Formula; Symmetry; Case; Theory; Mean transverse strain ε_trans [%]
hexagonal ScNi6AsP3; P-6m2, #187; uniaxial [0001] strain of +2.4%; PBE; -0.693